## magnesium-doped TiO$_2$ anatase (2 Mg in place of titanium and 2 vacant oxygen sites in 8 formula units), lowest in energy of the arrangements tried, cell shape and volume relaxed, space group P21
r2SCAN+rVV10 results
remark: not checked against measurements; the anatase cell is probably only metastable; the anatase cell is partly reconstructed
VBM O fraction: 0.96
CBM Ti fraction: 0.94
CBM O fraction: 0.06

## anatase TiO2, (101) film at 0% biaxial strain, space group I41/amd
r2SCAN+rVV10 results
remark: not checked against measurements
VBM O fraction: 0.97
CBM Ti fraction: 0.98

## Ruddlesden-Popper Sr$_4$Ti$_3$O$_{10}$ with Ti-site Hf substitution (x = 1/2 per formula unit), fully relaxed, space group C2/m
r2SCAN+rVV10 results
remark: not checked against measurements
VBM O fraction: 0.98
CBM Ti fraction: 0.95

## rutile TiO2 with 2 Y for Ti and 1 O vacancy in 24 formula units, lowest arrangement found, stress-free, space group P1
r2SCAN+rVV10 results
remark: not checked against measurements; the rutile cell can't hold a distortion that may lower it
VBM O fraction: 0.98
CBM Ti fraction: 0.93
CBM O fraction: 0.07

## perovskite-type SrZrO$_3$, biaxially strained (001) film, ε = +1%, Pnma structure
r2SCAN+rVV10 results
remark: not checked against measurements
VBM O fraction: 0.95
CBM Zr fraction: 0.86
CBM Sr fraction: 0.08
CBM O fraction: 0.06

## anatase TiO$_2$ with 4 Ti replaced by Ta and 1 Ti vacancy per 12 f.u., lowest in energy of the arrangements tried, cell shape and volume relaxed, space group P1
r2SCAN+rVV10 results
remark: not checked against measurements
VBM O fraction: 0.96
CBM Ti fraction: 0.79
CBM Ta fraction: 0.16
CBM O fraction: 0.06

## rutile TiO2 with 2 Sc for Ti and 1 O vacancy in 8 formula units, lowest arrangement found, (110) film clamped to the lattice of RuO2, space group Imm2
r2SCAN+rVV10 results
remark: not checked against measurements; for one orientation of the dopants
VBM O fraction: 0.98
CBM Ti fraction: 0.87
CBM O fraction: 0.09

## perovskite-type SrTiO$_3$/SrHfO$_3$ superlattice with (001) interfaces, 1/1 cation-layer stacking, stress-free Pc structure
r2SCAN+rVV10 results
remark: not checked against measurements; its symmetry isn't settled
VBM O fraction: 0.97
CBM Ti fraction: 0.88
CBM O fraction: 0.09